In4Al2Sb3As3 (Pmm2, No. 25) by DFT-PBEsol -> ρ_calc 5.186 g/cm^3, average nearest-neighbor distance ⟨dNN⟩ 2.633 Å, lattice parameter a 4.354 Å, b-axis length 4.389 Å, unit-cell edge length c 18.49 Å, average Sb-site bond length (4 nearest neighbors) 2.741 Å
Sn2NS (P4/mmm) by DFT-PBE -> density of electronic states g(E) within roughly 0.2 eV on either side of the Fermi level 0.627 states/eV per atom
PbZnSeTe (P3m1, No. 156) by PET-OMat-S (machine-learned potential) -> volume per atom 33.8 Å³ per atom
hexagonal MoSi2 by DFT-HSE06 -> computed electronic band gap 0.56 eV
copper indium oxide (CuInO2) (Pna21, No. 33) by PBE+D4 (remark: doubtful: it includes the strain energy of another functional's geometry) -> formation enthalpy -0.84 eV atom⁻¹
lead cadmium selenide (PbCdSe2) (R-3m, No. 166) by DFT-r2SCAN -> conduction-band effective mass 0.20 m_0
Pb2HfTiO6 (R3m), +0.5% biaxial strain in the (11-20) plane by GLLB-SC (remark: doubtful) -> hole eff. mass (directional harmonic avg.) 0.719 m_0
FeMo2 intermetallic (P-3m1, No. 164), ordering with P-3m1 symmetry, 67% of pairs unlike by DFT-PBEsol -> lattice parameter a 4.284 Å, unit-cell edge length c 5.248 Å, ρ_calc 9.865 g/cm^3, average nearest-neighbor distance ⟨dNN⟩ 2.581 Å
Zr2SbSi3 (C2/m, No. 12) by PET-OMat-S (machine-learned potential) -> GH 53.89 GPa, modulus of elasticity (Hill average) 138.6 GPa
rock salt YTe by DFT-PBEsol -> density of electronic states g(E) within roughly 0.2 eV on either side of the Fermi level 0.564 states/eV per atom, mean Fermi velocity ⟨vF⟩ 7.948 10⁵ m/s, GH 25.37 GPa, modulus of elasticity (Hill average) 67.87 GPa, C11 179.7 GPa, C12 14.60 GPa
molybdenum boride (MoB2) (P6/mmm, No. 191), cell parameters taken from MnB2 by DFT-PBEsol -> average nearest-neighbor distance ⟨dNN⟩ 1.899 Å, average Mo-site bond length (12 nearest neighbors) 2.247 Å
NbTeSe, 2D sheet by DFT-PBEsol (remark: without LO-TO splitting) -> ω_max(Γ) 276 cm-1